Simulation summary

At the HISS level, interstitially incorporated H close to where the SiO2 film meets the Si(001) substrate in model 2 (1.4 Å into Si from interface 1, 2 Si bonds at q = +1, 1 Si bonds at q = -1) (remark: one site in one model; includes a wider rearrangement of the stack; the same calculation in HSE06 missed its lab check) shows a (+1/0) charge transition level above the Si VBM of 0.65 eV and a (0/-1) charge transition level above the Si VBM of 1.23 eV. At the DFT (r2SCAN) level, Ca/Ti co-substituted wurtzite AlN with cation-site fractions of 16.7% Ca and 16.7% Ti ((0001) film, +1% biaxial strain, Al32Ca8Ti8N48 SQS cell, homogeneous polarization switching via the h-BN-like structure) (remark: the same calculation in r2SCAN+rVV10 missed its lab check; real films switch at far lower fields) shows a forward-switching intrinsic Ec, from the steepest gradient of the energy–polarization path of 27.6 MV/cm and an ideal coercive field from the steepest point of the switching energy profile, backward of 25.8 MV/cm. At the HSE06 on r²SCAN+rVV10 geometries level, a free-standing (112) film of 8 cation layers cut from tetragonal (P42/nmc) ZrO2 (indexed on a 3.6 × 3.6 × 5.2 Å cell, bare) (remark: not checked against measurements; it may have no barrier to the lower form; only metastable; the k-mesh can miss a band edge) shows an IP (average of both sides) of 7.05 eV and a χ (mean of both faces) of 1.98 eV. At the rev-vdW-DF2 level, Al(CH3CH(CH2)CH3)2Br on D023-ZrAl3(110), Al-terminated (remark: this method missed its lab check on binding energies; some starts fell apart, so it may be short-lived) shows a Gibbs free energy change on adsorption (harmonic) at 200 °C and 10 Pa of -0.25 eV, a Gibbs free energy change on adsorption (harmonic) at 300 °C and 10 Pa of 0.05 eV and a Gibbs free energy change on adsorption (harmonic) at 400 °C and 10 Pa of 0.35 eV.